Computed values

With MS-PBEl, we obtain for Ca2HfZrN4 [P2/m, No. 10] (remark: doubtful) an electron effective mass m* of 0.30 m_0.
Calculations on K2AcLaO4 [P2/m] with SOGGA yield a direction-averaged hole mass m_h (harmonic mean) of 1.237 m_0.
With r2SCAN meta-GGA, we obtain for TiNbSnC [P63mc, No. 186] (on the lattice of TiNbGaC) an electron-phonon resistivity at 300 K of 17.1 micro-ohm cm.
With r2SCAN meta-GGA, we obtain for rhombohedral trinickel carbide a density of states N(E) averaged over approximately E_F ± 0.4 eV of 0.581 states/eV per atom.
With r2SCAN+SOC, we obtain for Y6Zn3HgIn2 [I4mm, No. 107] a calculated bandgap energy of 0.00 eV.
Calculations on TiSiC2 [P-4m2, No. 115] (at 10 GPa) with DFT (PBEsol) yield a volume of 11.1 Å3/atom.
Calculations on TaNi2Cu [Pmmm, No. 47] with DFT-LDA yield a calculated bandgap energy of 0.00 eV.
Calculations on CsLi2Bi [Pmmn, No. 59] with HSE06 hybrid DFT yield an elastic-constant Debye temperature T_D of 149.6 K.
With r2SCAN meta-GGA, we obtain for PdGe2TeS4Se [P1, No. 1] (remark: doubtful: it includes the strain energy of another functional's geometry) an E_f of -0.25 eV atom⁻¹.
With r2SCAN meta-GGA, we obtain for SrMgAg5 [I-4m2, No. 119] (+1.5% uniaxial strain along [001]) a lowest q = 0 optical phonon frequency ν_opt (minus sign if imaginary) of 63.39 cm-1.
With DFT (PBEsol), we obtain for V2MoIr [P4/mmm] an elastic-constant Debye temperature T_D of 407.3 K.
Calculations on Au4Al3 [I4/mmm, No. 139] (+3.6% shear strain between [110] and [001]) with SevenNet-0 (machine-learned potential) (remark: without LO-TO splitting) yield a highest optical phonon frequency at Γ of 307 cm-1.
Calculations on Pt2Mo-type VNi2 [Immm, No. 71] with r2SCAN meta-GGA yield a density of states N(E) averaged over approximately E_F ± 0.2 eV of 0.815 states/eV per atom, an average Fermi velocity of 3.646 10⁵ m/s, a direction-averaged ω_p of 5.441 eV and a direction-averaged ρλ of 6.851 10⁻¹⁶ Ω m².
With r2SCAN+D3(BJ), we obtain for Ti2SnS5Se [P3m1] a density of 3.994 g/cc, an average nearest-neighbour interatomic distance of 2.481 Å, a cell length a of 3.520 Å, a lattice parameter c of 17.58 Å and an average Ti-site bond length (6 nearest neighbors) of 2.469 Å.
Calculations on niobium metal [Fd-3m, No. 227] with DFT (PBEsol) yield a conduction-electron mean free path at 300 K of 3.963 nm.
With HSE06+D3, we obtain for YTeBr [Pmmn, No. 59] (+1% biaxial strain in the (001) plane) a calculated bandgap energy of 2.13 eV.
With r2SCAN+D3(BJ), we obtain for TeSe2 [C2, No. 5] (+0.8% uniaxial strain along [010]) a volume of 29.1 Å3/atom.
Calculations on Rb2LiBi [Cmcm, No. 63] with DFT (PBEsol) yield an E_f of -0.42 eV atom⁻¹.
Calculations on CuPS3 [P42/mnm] (at 4 GPa) with r2SCAN meta-GGA yield a static dielectric constant κ of 8.9.
With DFT (PBEsol), we obtain for D022 VNi3 a phonon resistivity ρ_ph perpendicular to c at T = 300 K of 14.12 micro-ohm cm, a phonon-limited resistivity along the c axis at 300 K of 13.49 micro-ohm cm, a λ_ep of 0.189 and a conduction-electron mean free path at 300 K of 9.278 nm.
Calculations on Ca2ScTaO6 [R-3] with r2SCAN meta-GGA yield a volume of 12.4 Å3/atom.
Calculations on SiWCN [P3m1, No. 156] with OFR2 yield a density of states N(E) averaged over approximately E_F ± 0.2 eV of 0.643 states/eV per atom and an average Fermi velocity of 2.687 10⁵ m/s.
With r2SCAN+rVV10, we obtain for CaInLiS3 [C2/m, No. 12] an E_f of -1.56 eV atom⁻¹.
Calculations on InSc3N2As2 [P3m1, No. 156] with r2SCAN meta-GGA yield a density of states N(E) averaged over approximately E_F ± 0.2 eV of 0.433 states/eV per atom.
With r2SCAN meta-GGA, we obtain for MnRh2Ga [Fm-3m, No. 225] (+1.5% uniaxial strain along [001], other dimensions held) a magnetic moment of 1.10 μ_B/atom.
Calculations on PbHg2ZnTe4 [P3m1, No. 156] with DFT-LDA yield a volume of 34.2 Å3/atom.
With HSE06 hybrid DFT, we obtain for NiAg2Sn2 [P-6m2, No. 187] a density of states N(E) averaged over approximately E_F ± 0.2 eV of 0.286 states/eV per atom.
Calculations on Sn7S2Se2Te3 [C2/m, No. 12] (on the lattice of Pb7S2Se2Te3) with DFT (PBEsol) (remark: without LO-TO splitting) yield a highest optical phonon frequency at Γ of 161 cm-1.
Calculations on Ca2Au2AsP [P3m1, No. 156] (+1.8% shear strain between [0001] and [11-20]) with DFT (PBEsol) (remark: without LO-TO splitting) yield a highest optical phonon frequency at Γ of 224 cm-1.
With DFT (PBEsol), we obtain for ScPd2Zn3 [P6/mmm] a resistivity–mean free path product in the basal plane of 10.89 10⁻¹⁶ Ω m², a ρλ along the c-axis of 7.415 10⁻¹⁶ Ω m², a Voigt-Reuss-Hill Poisson ratio ν_VRH of 0.332, a longitudinal sound velocity v_l (polycrystalline) of 4.920 km/s, a transverse sound velocity v_t of the polycrystalline aggregate of 2.468 km/s and an elastic-constant Debye temperature T_D of 328.9 K.
Calculations on InTl2 [I4/mmm, No. 139] with SevenNet-l3i5 (machine-learned potential) yield a volume of 30.3 Å3/atom.
With r2SCAN+SOC, we obtain for HfTi2Li3 [P4/mmm, No. 123] a density of states N(E) averaged over approximately E_F ± 0.2 eV of 0.608 states/eV per atom, a maximum spin magnetic moment on a single atom of 0.950 Bohr magnetons and a maximum absolute m_orb over all atomic sites of 0.072 Bohr magnetons.